ordered NbAs0.5P0.5 in P1, Ti incorporated on the Nb sublattice (Ti_Nb) (site 2 of 4), substituted fraction x = 1/12 by r2SCAN => unit cell dimension a 3.390 Å, b-axis length 6.286 Å, unit-cell edge length c 6.790 Å, ⟨dNN⟩ (dopant site, 6-fold coordination) 2.567 Å, lattice volume change on a per-atom basis -0.159 %